Simulation summary

According to r2SCAN+rVV10, monoclinic yttrium manganese telluride (Y$_2$Mn$_2$Te$_5$) (C2/m, no. 12) has a largest atomic moment of 4.44 μB, a magnetisation of 0.00 T and a lead of parallel spins over the best other order of -31 meV per magnetic atom.

At the r2SCAN+rVV10 level, Ir2OS3 (P1) shows an energy of formation of -0.59 eV/atom.

At the r²SCAN level, ilmenite AgSbO$_3$ (0001) (R-3, no. 148) shows an ionization energy of 5.60 eV.

At the r²SCAN level, tetragonal Fe$_4$CoSiB$_2$ (310) (I4/mcm, no. 140) shows a work function of 4.61 eV.

According to r2SCAN+U, CoGaNbO6 (P42nm) has a largest atomic moment of 0.93 μB, a magnetisation of 0.00 T and a lead of parallel spins over the best other order of -6 meV per magnetic atom.

At the r²SCAN level, rhombohedral ZrNb$_2$Fe$_4$Ni intermetallic (R3m, no. 160) shows a density of 8.19 g/cm³, a cohesive energy of 5.32 eV/atom and a states at Fermi level of 0.669 per eV per atom.

According to HSE06, rhombohedral calcium lutetium tin oxide (CaLu$_6$SnO$_{12}$) (R3, no. 146) has a volume of 13.5 Å³/atom.

According to r²SCAN, tetragonal actinium manganese phosphide (AcMn$_2$P$_2$) (I4/mmm, no. 139) has a volume of 19.6 Å³/atom.

At the r²SCAN level, the (120) face of orthorhombic nickel iron oxide (NiFe$_2$O$_4$) (Imma, no. 74) shows an ionization energy of 5.11 eV.

At the r2SCAN+rVV10 level, trigonal iron indium telluride (FeIn$_2$Te$_4$) (P-3m1, no. 164) shows a density of 5.79 g/cm³, an energy above competing phases of 58 meV/atom and a cohesive energy of 3.16 eV/atom.

At the r²SCAN level, monoclinic aluminum tantalum niobium oxide (Al$_4$TaNb$_3$O$_{16}$) (P2, no. 3) shows a density of 5.68 g/cm³ and a cohesive energy of 6.74 eV/atom.

At the r2SCAN+rVV10 level, monoclinic silver copper sulfide (AgCu$_3$S$_8$) (C2/m, no. 12) shows a volume of 17.0 Å³/atom.

According to r²SCAN, monoclinic palladium indium silicide (Pd$_3$InSi$_4$) (Cm, no. 8) has a net moment of 0.00 μB/atom.

According to r2SCAN+U, Ca3Co2O5 (C2/m) has a net moment of 0.00 μB/atom.

According to r²SCAN, tetragonal Zr$_2$Sb$_2$O$_7$ (P4$_2$/ncm, no. 138) has an energy of formation of -2.58 eV/atom.

According to r²SCAN, rhombohedral manganese ruthenium silicide (MnRu$_7$Si$_8$) (R3, no. 146) has a largest atomic moment of 3.39 μB, a magnetisation of 0.00 T, a size of the spin polarisation at Fermi level of 0.00 % and a lead of parallel spins over the best other order of -29 meV per magnetic atom.

At the r²SCAN level, the (001) surface of Co5SiB2 (I4/mcm) shows a surface energy of 2.39 J/m2.

According to r²SCAN, monoclinic aluminum boride (AlB$_8$) (C2/m, no. 12) has a net moment of 0.00 μB/atom.

According to r²SCAN, hexagonal hafnium tungsten carbide (HfW$_4$C$_5$) (P6$_3$/mmc, no. 194) has a net moment of 0.00 μB/atom.

At the r2SCAN+rVV10 level, hexagonal scandium phosphide (ScP) (P6$_3$/mmc, no. 194) shows a net moment of 0.00 μB/atom.

At the HSEsol level, trigonal cesium rhenium nitride (CsRe$_2$N$_5$) (P321, no. 150) shows a volume of 19.1 Å³/atom.

At the r²SCAN level, Mn3Sb8 (C2/c) shows a largest atomic moment of 3.87 μB, a magnetisation of 0.44 T, a size of the spin polarisation at Fermi level of 93 % and a lead of parallel spins over the best other order of 4 meV per magnetic atom.

At the r²SCAN level, tetragonal Co$_4$Pd$_6$Pt$_4$Be intermetallic (I4/mmm, no. 139) shows a density of 13.62 g/cm³, an energy above competing phases of 42 meV/atom and a cohesive energy of 4.81 eV/atom.

According to AFQMC on cohesion (with the RPA's size correction), rock-salt CdS has a cohesive energy by AFQMC of 2.79 eV per atom and a share of the cohesive energy that comes from correlation of 45 %. In the lab, CdS (P63mc) shows a cohesive energy of 2.84 eV per atom (heats of formation).

According to r²SCAN, orthorhombic silver scandium molybdenum oxide (AgScMoO$_5$) (Pna2$_1$, no. 33) has a volume of 16.1 Å³/atom.

According to r2SCAN+U+rVV10, triclinic Ni$_{16}$O$_{15}$(OH)$_2$ (P-1, no. 2) has a shear modulus of 92 GPa and a Young's modulus of 238 GPa.

According to r²SCAN, orthorhombic CaTiRhAgBi$_3$ (Pmm2, no. 25) has a density of 8.89 g/cm³, an energy above competing phases of 135 meV/atom, a cohesive energy of 3.54 eV/atom and a states at Fermi level of 0.38 per eV per atom.

At the r²SCAN level, rhombohedral zirconium titanium oxide (Zr$_3$TiO$_6$) (R3, no. 146) shows a bulk modulus of 186 GPa.

According to r2SCAN+rVV10, Ta7BiP (Pmmn) has a net moment of 0.00 μB/atom.

According to r2SCAN+rVV10, antiperovskite Sr$_3$PbO has a bulk modulus of 49 GPa.

According to r2SCAN+rVV10, trigonal Zn$_2$SnAs$_2$Po (P3m1, no. 156) has a net moment of 0.00 μB/atom.

At the r²SCAN level, tetragonal CrRhSn$_2$ intermetallic (P-4n2, no. 118) shows an energy of formation of -0.07 eV/atom.